We ran DFT-PBEsol on Cu2ZnSnS4 (I-4) (+3% uniaxial strain along [001], other dimensions held) and found that its min. optical phonon freq. at Γ (imag. as negative) is 80.10 cm-1.

We ran DFT (r2SCAN) on MnCoPtNi (Pmmm) (+0.75% equibiaxial strain in (001)) and found that its DOS within ~0.2 eV of EF is 0.511 states/eV per atom, its Fermi-surface average of vF is 5.194 10⁵ m/s, its spin polarization near the Fermi level is -31.64 %, its largest atomic spin magnetic moment is 3.861 μB, its elastic strain energy is 0.856 meV per atom and its average of the two in-plane principal stresses (tension taken as positive) is 1.507 GPa.

We ran MEAM (force field) on Si3C2 (Cm) (+1.6% equibiaxial strain in (001)) (remark: doubtful: it relaxed to a cell whose proportions differ from the given one's by over 8%) and found that its elastic strain energy is 0.519 meV per atom and its average of the two in-plane principal stresses (tension taken as positive) is 2.836 GPa.

We ran DFT (r2SCAN) on Lu2Si2S7 (C2/m) and found that its calculated band gap is 1.91 eV.